Computed values

We ran DFT-HSE06 on KAgNaIrH6 [F-43m, #216] (remark: doubtful: it includes the strain energy of another functional's geometry) and found that its E_mix (ref. K2NaIrH6 and Ag2NaIrH6, both Fm-3m) is 12.40 meV atom⁻¹.